First-principles data

rev-vdW-DF2//r²SCAN+rVV10 predicts that the etch step (*O)SiF3 + HCl(g) + H2O(g) → *OH + H2O(g) + SiClF3(g) (HCl breaking the last Si-O back bond, with H2O as the proton's relay; once the site has reacted with 2 HF) on amorphous SiO2 with 4.1 OH per nm² (at a site where one Si atom starts bonded to F at 1.56, F at 1.57, F at 1.57, O at 1.60 Å, 1.45 nm² cell) (remark: not checked against measurements; one patch of a glass that a learned potential made; one site of one small amorphous model; the surface is metastable, as it has a lower form) has a reaction energy (from the separated reactants to the separated products) of 0.25 eV, a reaction energy (from the separated reactants to the adsorbed products, before desorption) of -0.34 eV and a desorption energy of both gaseous products of 0.59 eV.